DFT results

## ZrVSi2O7 (space group C2), spins alternating (001) planes
PBEsol results
total magnetic moment per atom: 0.00 μB per atom

## Fe5Al2 (space group R-3m, #166)
r2SCAN results
total magnetic moment per atom: 1.65 μB per atom

## Pd9Ni2Au (space group P4/mmm, #123), at 12 GPa
LDA results
total magnetic moment per atom: 0.24 μB per atom

## Fe3PO7 (space group R3m, #160), on the lattice of Ni3PO7
r2SCAN results
total magnetic moment per atom: 1.36 μB per atom

## V3MnAl2C2 (space group P3m1)
PBEsol results
total magnetic moment per atom: 0.19 μB per atom

## CrSO6 (space group P4/mmm, #123)
HSE06 results
total magnetic moment per atom: 0.26 μB per atom

## CoRu2Fe (space group P4/mmm)
BLYP+SOC results
remark: doubtful
total magnetic moment per atom: 0.06 μB per atom

## Mn2RuAuSb2 (space group P-4m2, #115)
r2SCAN results
total magnetic moment per atom: 1.29 μB per atom

## Ti3FePdNi3 (space group P4mm, #99)
HSE06 results
total magnetic moment per atom: 0.88 μB per atom

## CrPt5 (space group P4/mmm), +1% biaxial strain in the (001) plane
r2SCAN results
remark: doubtful: the run may have ended in a false, metastable or unconverged electronic or spin state
total magnetic moment per atom: 0.00 μB per atom

## Na2AuCoO4 (space group Pm, #6), +2% biaxial strain in the (100) plane, other dimensions held
PBEsol results
total magnetic moment per atom: 0.00 μB per atom

## MnSn2O2Cl2 (space group C2/m), spins up-up-down
PBEsol+SOC results
total magnetic moment per atom: 0.24 μB per atom